DFT results

Q: What does transition-state theory on r2SCAN+rVV10 give for the reaction CoCp(CO)2 → Co(C5H5)(CO)* + CO (neutral ligand's displacement) on hydroxylated m-HfO2(-111) (2.3 terminal OH nm⁻², 2.3 bridging OH nm⁻²) (A = 1.31 nm² per surface cell) (remark: not checked against measurements; a spin crossing wasn't calculated; its electronic state is in doubt; the barrier may be largely the molecule's release from another site; the products lie above the transition state)?
A: The log10 of the rate of crossing the barrier in s⁻¹ (from the gas at 1 Torr, per free site, 100 °C) is -4.3, the log10 of the rate of crossing the barrier in s⁻¹ (from the gas at 1 Torr, per free site, 200 °C) is -3.2, the log10 of the rate of crossing the barrier in s⁻¹ (from the gas at 1 Torr, per free site, 300 °C) is -2.5, the log10 of the rate of crossing the barrier in s⁻¹ (from the gas at 1 Torr, per free site, 400 °C) is -2.0, the log10 of the rate constant of crossing the barrier in s⁻¹ (from the adsorbed state, 100 °C) is -4.0 and the log10 of the rate constant of crossing the barrier in s⁻¹ (from the adsorbed state, 200 °C) is -0.2.

Q: What does harmonic transition-state theory on optB88-vdW//rev-vdW-DF2 give for the elementary step (CH3)3CNH2* → (CH3)3CNH* + H* on CH2CHCH2-covered Mo(110) with 2.7 preadsorbed CH2CHCH2 per nm² (in-plane cell area 1.12 nm²) (remark: the same calculation in rev-vdW-DF2 missed its lab check on clean surfaces' barriers; the barrier may be too high, as the path starts above the reactants' lowest state; may be too fast, as any rise to the separated fragments isn't counted)?
A: The log10 of the forward rate constant in s⁻¹ (200 °C) is 5.2, the log10 of the forward rate constant in s⁻¹ (300 °C) is 6.6 and the log10 of the forward rate constant in s⁻¹ (400 °C) is 7.5.

Q: What does DD-r2SCAN give for the Pt interstitial (Pt_i) in zinc-blende GaAs in F-43m (total magnetization (μB): 1 for q = +1, 0 for q = 0) (remark: from an extrapolated curve; such barriers missed their lab check, and real ones can be far lower)?
A: The Marcus capture barrier (electron capture at charge +1) is 0.89 eV, the classical capture barrier from the configuration-coordinate curves (hole capture at charge 0) is 0.02 eV and the Marcus capture barrier (hole capture at charge 0) is 0.00 eV.

Q: What does r2SCAN molecular dynamics give for one impact of a neutral 50 eV Ar atom on F-Si(100)(2×1) with one Si-F bond on each dimer atom (normal incidence, aim point 0.1 Å from the highest-lying Si, line–atom distances 0.59 Å (F, 1.5 Å above top) and 0.10 Å (Si, at top), 0 K slab, depth = distance below the highest host atom, negative when above) (remark: one trajectory, not a mean)?
A: The distance from the projectile to its nearest atom (at 0.8 fs) is 3.23 Å, the distance from the projectile to its nearest atom (at 5 fs) is 2.59 Å, the distance from the projectile to its nearest atom (at 9.2 fs) is 1.98 Å, the distance from the projectile to its nearest atom (at 13.6 fs) is 1.47 Å, the distance from the projectile to its nearest atom (at 16.7 fs) is 1.38 Å and the distance from the projectile to its nearest atom (at 19.1 fs) is 1.50 Å.

Q: What does PBEsol ΔSCF on r2SCAN+rVV10 geometries give for a surface Ta atom (bonded to 10 Ta, and to 2 O of the adsorbate; 0.1 Å above the adsorbate-free surface's top heavy atom) beside reacted H2O2 (split into 2 × OH (on Ta)) on clean Ta(110) surface (surface coverage 0.81 nm⁻²) (remark: other products may be lower)?
A: The core-level Ta 4f7/2 binding energy (from the Fermi level, calibrated to one measured line) is 22.33 eV and the core-level Ta 4f7/2 binding-energy shift (relative to the substrate's own line) is 0.76 eV.

Q: What does r2SCAN+rVV10 give for a bilayer of boron phosphide on MoSSe (Se-Mo-S from the bottom) sliding from AbA Ba to AbA Cb stacking (sites labeled bottom to top, uppercase for anions and lowercase for cations, strained to the same lattice parameter) (remark: not checked against measurements)?
A: The interlayer binding energy (in AbA Cb stacking) is 20.25 meV/Å², the sliding barrier (out of AbA Cb stacking) is 25.94 meV per unit cell, the sliding barrier per area (out of AbA Cb stacking) is 2.897 meV/Å², the sliding barrier (out of AbA Ba stacking) is 0.36 meV per unit cell and the peak interlayer shear stress (out of AbA Cb stacking) is 529 MPa.

Task: estimate the PBEsol at r2SCAN's lattice result for the B–O complex (BC–OC) in 4H-SiC (4H polytype, charge 0, Cs symmetry, atom: the defect's B, with 4 Si as neighbours).
Answer: single-atom (Einstein) wavenumber (stiffest axis, with all other atoms held) 829 cm-1

Q: What does PW6B95-D3(BJ)//ωB97X-D3(BJ) give for the gas-phase insertion TaH3Cp2 + SiHCl → TaH2(SiH2Cl)Cp2 (remark: the same calculation in ωB97M-V missed its lab check on transition metals' reaction enthalpies)?
A: The reaction enthalpy at 298 K is -268.6 kJ/mol.